Computed values

At the r²SCAN+rVV10 level, Y$_2$B$_2$Cl [#194] shows a magnetic moment of 0.00 μB per atom.
According to r2SCAN, PtSbAs [#198] has a magnetic moment of 0.00 μB per atom.
According to r2SCAN, CaPdZn [#62] has a magnetic moment of 0.00 μB per atom.
According to r2SCAN, YbZnH3 [Pm-3m] has a magnetic moment of 0.00 μB per atom.